Calculated properties

compound  symmetry  system  method  remark  result
CuBiNF  R3m, rhombohedral  -  rev-vdW-DF2  -  volume 14.6 Å³ per atom
ThPd2H2  P6/mmm  -  DFT (PBEsol)  without LO-TO splitting  highest zone-center phonon frequency 1362 cm⁻¹
Ta3Nb2N5  Amm2  -  PET-OMAD-S (machine-learned potential)  -  shear modulus (Hill average) 197.1 GPa; Young's modulus (Hill average) 487.2 GPa; Poisson's ratio (Hill average) 0.236; longitudinal speed of sound in a polycrystal 6.770 km/s; transverse speed of sound in a polycrystal 3.979 km/s; elastic Debye temperature 596.7 K
HfSiCSn  P3m1, trigonal  -  DFT (PBE)  -  formation energy 0.56 eV per atom
MnFeCoNi  P3m1, trigonal  -  DFT (PBEsol)  -  density of states within about 0.2 eV of the Fermi level 1.290 states/eV per atom; mean Fermi velocity 2.497 10⁵ m/s; spin polarisation near the Fermi level -20.15 %; Drude plasma energy (mean over directions) 5.106 eV; Drude plasma energy (in the basal plane) 5.432 eV; Drude plasma energy (along c) 4.383 eV
ordered W0.5Mo0.5PAs  Cm, monoclinic  -  PET-OMAD-S (machine-learned potential)  -  shear modulus (Hill average) 101.5 GPa; Young's modulus (Hill average) 253.7 GPa; Poisson's ratio (Hill average) 0.250; longitudinal speed of sound in a polycrystal 5.910 km/s; transverse speed of sound in a polycrystal 3.413 km/s; elastic Debye temperature 451.4 K
ordered Cd0.5Mg0.5O  R-3m, rhombohedral  -  DFT (r2SCAN)  -  mean electron effective mass 0.25 electron masses
CaZnCl4  -  two-dimensional crystal, +1.5% biaxial strain in its plane  DFT (r2SCAN)  -  ionization potential 8.28 eV